ZrY2CaO6 [R3, no. 146] by SevenNet-0+D3(BJ) (machine-learned potential) → lowest optical phonon frequency at Γ (imaginary shown as negative) 141.8 cm-1
NiNbSi [P4/nmm, no. 129] by SevenNet-0 (machine-learned potential) → lowest optical phonon frequency at Γ (imaginary shown as negative) 98.92 cm-1
Ag2LiPS4 [I-42m, no. 121] by PET-OMat-S (machine-learned potential) → lowest optical phonon frequency at Γ (imaginary shown as negative) 43.79 cm-1
Ba2BiTaO6 [C2/m], +2% uniaxial strain along [100], other dimensions held by PBEsol → lowest optical phonon frequency at Γ (imaginary shown as negative) 38.98 cm-1, direction-averaged optical dielectric constant 5.700, directionally averaged long-wavelength refractive index 2.388
Ga2Ir2ScSr [P-3m1, no. 164] by HSEsol → lowest optical phonon frequency at Γ (imaginary shown as negative) 89.25 cm-1
Nb4B2SnSe [P-6m2, no. 187] by MACE-MPA-0 (machine-learned potential) → lowest optical phonon frequency at Γ (imaginary shown as negative) 68.10 cm-1
Ca3AsBrCl2 [P4/mmm] by PBEsol → lowest optical phonon frequency at Γ (imaginary shown as negative) 30.06 cm-1, direction-averaged optical dielectric constant 4.936, directionally averaged long-wavelength refractive index 2.222
Ga3Ni4Mg [R-3m, no. 166] by PET-OMat-S (machine-learned potential) → lowest optical phonon frequency at Γ (imaginary shown as negative) 67.53 cm-1
CuZr3P [Cmcm, no. 63] by PET-MAD-S 1.6 (machine-learned potential) → lowest optical phonon frequency at Γ (imaginary shown as negative) 80.16 cm-1
NiPt3MoSi7 [Pmm2, no. 25] by PET-OMat-S (machine-learned potential) → lowest optical phonon frequency at Γ (imaginary shown as negative) 48.06 cm-1
MnU2 [P6/mmm, no. 191] by r²SCAN (remark: doubtful) → lowest optical phonon frequency at Γ (imaginary shown as negative) 125.9 cm-1
GaSr2P2O8F2 [P21/c, no. 14], biaxial ε∥ = +0.75%, (001) plane by PBEsol → lowest optical phonon frequency at Γ (imaginary shown as negative) 58.93 cm-1
PdNiCo2 [P21/m, no. 11] by PET-OMat-S (machine-learned potential) → lowest optical phonon frequency at Γ (imaginary shown as negative) 72.69 cm-1
Co5Cu [P2/m] by MEAM (force field) → lowest optical phonon frequency at Γ (imaginary shown as negative) 124.9 cm-1
Mg2ZrGeO6 [R3] by MACE-MPA-0 (machine-learned potential) → lowest optical phonon frequency at Γ (imaginary shown as negative) 192.9 cm-1
Ir2PtCoSi5 [P3m1, no. 156] by PET-OMat-S (machine-learned potential) → lowest optical phonon frequency at Γ (imaginary shown as negative) 41.10 cm-1
NiRu7 [Pmmm, no. 47] by MACE-MPA-0 (machine-learned potential) → lowest optical phonon frequency at Γ (imaginary shown as negative) 76.09 cm-1
CuPb2O2ClBr [I4mm, no. 107] by MACE-MPA-0 (machine-learned potential) → lowest optical phonon frequency at Γ (imaginary shown as negative) 36.35 cm-1
TaSc2Mg2 [I4/mmm, no. 139] by PET-MAD-S 1.6 (machine-learned potential) → lowest optical phonon frequency at Γ (imaginary shown as negative) 89.85 cm-1
Li2CdSiTe4 [I-42m, no. 121] by AM05 → lowest optical phonon frequency at Γ (imaginary shown as negative) 41.06 cm-1
Rh6CrY [P4/mmm, no. 123] by PET-OMat-S (machine-learned potential) → lowest optical phonon frequency at Γ (imaginary shown as negative) 78.93 cm-1
AlCo3MoTa3 [P-6m2, no. 187] by PET-OMat-S (machine-learned potential) → lowest optical phonon frequency at Γ (imaginary shown as negative) 41.41 cm-1
AlZnAgSc [F-43m, no. 216] by PBEsol → lowest optical phonon frequency at Γ (imaginary shown as negative) 121.0 cm-1
SnInAu2 [Pmmn, no. 59], initial space group Pmmn by MACE-MPA-0 (machine-learned potential) → lowest optical phonon frequency at Γ (imaginary shown as negative) 27.69 cm-1